Simulation summary

According to a collision-limit estimate on ωB97M-V//PBE0-D3(BJ), the gas-phase reaction SnHMe3 → SnHMe2 + Me (remark: not checked against measurements) has an upper-bound log10 k(p→∞) at 200 °C, with k in s⁻¹ of -13.7, an upper-bound log10 k(p→∞) at 300 °C, with k in s⁻¹ of -8.0 and an upper-bound log10 k(p→∞) at 400 °C, with k in s⁻¹ of -4.1.
According to r²SCAN, an O atom (bonded to 2 Ga and 1 Zn; 3.45 Å from the defect) at an O vacancy (charge +2; the missing O was bonded to 1 Ga and 2 Zn; nearest metals Zn at 2.4 Å, Zn at 2.6 Å, Ga at 2.8 Å, Ga at 3.4 Å and Ga at 3.4 Å) in amorphous In-Ga-Zn oxide (In:Ga:Zn = 1:3:2) (remark: not checked against measurements; a learned potential made the glass; without the cell's charged background, about 0.2 eV higher per unit of positive charge; with the core hole its sign may differ) has an initial-state O 1s core-level shift (CLS) from the mean O binding energy in the defect-free film of 0.33 eV and a ΔEB(O 1s, initial state) with respect to the same site in the defect-free cell of 0.32 eV.
According to HSE06 on r2SCAN geometries, an O atom (bonded to 1 In and 2 Ga; 3.18 Å from the defect) at an O vacancy (charge 0; the missing O was bonded to 3 In; nearest metals In at 1.7 Å, In at 2.1 Å, In at 2.4 Å, Ga at 2.9 Å and Ga at 3.5 Å) in a-InGaZnO4 obtained at a quenching rate of 3 K ps⁻¹ (remark: such values missed their lab check; a learned potential made the glass) has a NQCC C_Q for ¹⁷O of 5.15 MHz.
At the HSE06-D3(BJ) on r2SCAN+rVV10 geometries level, an antiparallel bilayer of SnS2 on GaSe midway between AbbA BaC and AbbA CbA stacking (stacking listed bottom to top, anions in uppercase, layers strained to a common in-plane lattice constant) (remark: not checked against measurements) shows a change in electrostatic potential from the bottom vacuum to the top vacuum of -30.5 mV.
At the PBE0-D3(BJ)//ωB97X-D3(BJ) level, the gas-phase ion-pair formation e⁻ + InMeI → InMe⁺ + I⁻ + e⁻ (remark: not checked against measurements) shows a thermochemical threshold at 0 K of 6.11 eV.
At the HSE06-D3(BJ)//r2SCAN+rVV10 level, the reaction MoF6 → MoF5* + F* at a full inhibitor layer of ethanol (bound by EtOH + OH* → C2H5O* + H2O; 5.4 per nm²), less one molecule per cell, on amorphous Al2O3 with 7.2 OH/nm² (in-plane cell area 1.11 nm²) (remark: not checked against measurements; one patch of a glass that a learned potential made; the slab has a lower form) shows a transition-state energy referenced to the reactants at infinite separation of 0.82 eV, an activation energy Ea referenced to the adsorbed state of 1.42 eV and a transition-state energy difference between the inhibited and uninhibited surfaces (inhibited − uninhibited, each at its best site) of 2.69 eV.
At the ωB97M-V//ωB97X-D3(BJ) level, gaseous ZnCl2(C2H4) (name: dichloro(ethylene)zinc) shows a chlorine 3p content of the orbital vacated by vertical electron removal of 60 %, a carbon 2p content of the orbital vacated by vertical electron removal of 34 % and an RMS radius of the orbital vacated by vertical ionization of 2.4 Å.
According to harmonic transition-state theory on rev-vdW-DF2, the ring-opening step cyclo[C(C)CCHC(CC)CHCH]* -> CCHC(CC)CHCHCC* on the Ru(0001) surface (remark: this method missed its lab check on barriers) has a decadic logarithm of the forward rate coefficient in s⁻¹ at 200 °C of 2.4, a decadic logarithm of the forward rate coefficient in s⁻¹ at 300 °C of 4.3, a decadic logarithm of the forward rate coefficient in s⁻¹ at 400 °C of 5.8 and a base-10 logarithm of the reverse reaction rate constant in s⁻¹ at 300 °C of 3.0.
According to harmonic transition-state theory on r2SCAN+rVV10//rev-vdW-DF2, C2H2(a) → 2 CH(a) over Ir(211) (remark: the same calculation in rev-vdW-DF2 missed its lab check on barriers) has a decadic logarithm of the forward rate coefficient in s⁻¹ at 200 °C of 1.6, a decadic logarithm of the forward rate coefficient in s⁻¹ at 300 °C of 3.7, a decadic logarithm of the forward rate coefficient in s⁻¹ at 400 °C of 5.1, a log10 of the reverse rate constant in s⁻¹ at 300 °C, per site at unit coverages of 1.3 and a log10 γ at 300 °C, γ = reaction probability per gas-surface collision of 0.0.
According to ωB97M-V//ωB97X-D3(BJ), the gas-phase dissociation Hf(SiH3)Cl3 → HfCl3 + SiH3 (remark: not checked against measurements) has a bond dissociation energy D_0 of 2.67 eV.
According to PBEsol on r2SCAN+rVV10 geometries, perovskite BaTiO3 with 2 Y for Ti and 1 O vacancy in 8 formula units (lowest arrangement found, stress-free, space group P1, pseudocubic axes a ≤ b ≤ c) (remark: not checked against measurements) has a mean Z*aa(Ti) of 5.39 e, a mean Ti BEC along b of 5.40 e, an avg. Ti Born effective charge (BEC, cc component) of 4.83 e, a mean Z*aa(O) of -2.76 e, a mean O BEC along b of -2.76 e and an avg. O Born effective charge (BEC, cc component) of -2.67 e.
According to TASK, an O vacancy with added H and F near the interface of amorphous Al2O3 on amorphous InGaZnO4 (0.4 Å into the amorphous Al2O3 from interface 2) (remark: one site in one model; a metastable level in HSE06; includes a wider rearrangement of the stack; the same calculation in HSE06 missed its lab check) has an Et − Ev (+2/+1), a-InGaZnO4 of 2.31 eV and an Et − Ev (+1/0), a-InGaZnO4 of 1.57 eV.
According to harmonic transition-state theory on r2SCAN+rVV10//rev-vdW-DF2, the dissociation of Mo(NH3)(OH)* into Mo(NH3)* and OH* on Mo/N-terminated β-Mo2N(001) (remark: the same calculation in rev-vdW-DF2 missed its lab check on barriers) has a decadic logarithm of the forward rate coefficient in s⁻¹ at 200 °C of 5.8, a decadic logarithm of the forward rate coefficient in s⁻¹ at 300 °C of 7.1, a decadic logarithm of the forward rate coefficient in s⁻¹ at 400 °C of 8.0 and a log10 of the reverse rate constant in s⁻¹ at 300 °C, per site at unit coverages of 10.4.
According to r2SCAN+rVV10, P42/nmc tetragonal Hf0.5Zr0.5O2, Ga on 12.5% of cation sites, compensating O vacancies on 3.12% of O sites (epitaxially strained to the (001) plane of the polar phase at -2% biaxial strain, in its own lowest-energy orientation, single Hf14Zr14Ga4O62 SQS) (remark: the tetragonal cell is distorted, and is tetragonal only on average) has a mean atomic charge of Ga from Bader analysis of 1.98 e, a mean atomic charge of Hf from Bader analysis of 2.72 e, a mean atomic charge of Zr from Bader analysis of 2.69 e and a mean atomic charge of O from Bader analysis of -1.35 e.
According to r2SCAN+rVV10, scandium and niobium co-doped HfO2, monoclinic P21/c polymorph, 6.25% and 6.25% of cation sites respectively (σ = 0, single SQS configuration, Hf28Sc2Nb2O64) (remark: not checked against measurements) has a Hill average of the bulk modulus, KH of 188 GPa and a Hill-averaged shear modulus of 102 GPa.
According to r2SCAN-D4//ωB97X-D3(BJ), the gas-phase dissociative ionization e⁻ + SiMe(NMe2)3 → Si(NMe2)3 + CH3⁺ + 2 e⁻ (remark: not checked against measurements) has a thermochemical threshold at 0 K of 13.71 eV.